Computed values

With DFT (r2SCAN), we obtain for CuNi2Sc2Sn3Zr (#44) a density of 6.84 g cm⁻³, an energy above the convex hull of competing phases of 13 meV/atom, an E_coh of 4.74 eV atom⁻¹ and a DOS at EF of 0.48 per eV per atom. With r2SCAN+rVV10, we obtain for CsSScSe (#160) a K0 of 49 GPa. Calculations on Ni2Pt (P21/m) with DFT (r2SCAN) yield a formation energy of -0.08 eV atom⁻¹. Calculations on Bi2HgIr7Rh2Sn8 (#166) with DFT (r2SCAN) yield an elongation of the Wulff shape of 1, a flatness of the Wulff construction of 4.15, an area fraction of the dominant facet family in the Wulff shape of 69 %, a ⟨γ⟩_Wulff of 0.52 J/m^2, a nanoparticle formation energy (size 5 nm) of -0.098 eV atom⁻¹ and a Wulff shape sphericity Ψ of 0.65. Calculations on NiTc2O8 (P-3) with r2SCAN+U yield a K0 of 16 GPa. With DFT (r2SCAN), we obtain for the (201) surface of B20 RhSi (P213) a surface formation energy of 1.74 J/m^2. With r2SCAN+rVV10, we obtain for BeGa2GeAs4 (I-4) a mean atomic volume of 21.0 Å³ per atom. With DFT (r2SCAN), we obtain for the BeK2S2(010) surface (#72) a surface formation energy of 0.23 J/m^2. Calculations on AlHg2N2Ti4 (#160) with DFT (r2SCAN) yield a rigidity modulus of 78 GPa and a modulus of elasticity in tension of 197 GPa. With DFT (r2SCAN), we obtain for Ir2S4Zn (#12) a density of 7.93 g cm⁻³, an energy above the convex hull of competing phases of 173 meV/atom and an E_coh of 4.40 eV atom⁻¹. Calculations on FeNi31O32 (#221) with r2SCAN+U yield a density of 6.75 g cm⁻³. With DFT (r2SCAN), we obtain for HgO6TeTi (#33) a K0 of 104 GPa. With r2SCAN+U, we obtain for Ca3MoO6 (#206) a K0 of 120 GPa. Calculations on Zn2VO4 (Imma) with r2SCAN+U yield a highest magnetic moment on any atom of 0.80 Bohr magnetons, a magnetisation μ0M of 0.00 T and a ferromagnetic stabilization energy relative to the lowest competing magnetic order of -7 meV per magnetic atom. Calculations on LaCo2Si2 (P21/c) with DFT (r2SCAN) yield a rigidity modulus of 51 GPa and a modulus of elasticity in tension of 134 GPa. Calculations on AsIn2LiSe2 (#119) with r2SCAN+rVV10 yield a formation energy of -0.80 eV atom⁻¹.